Computed values

1. Pb2Sn2Se3S (I4/mmm): DFT-HSE06 (remark: doubtful: it includes the strain energy of another functional's geometry) energy of mixing from PbSnS2 and PbSnSe2 in the Pmm2 structure 3.491 meV/atom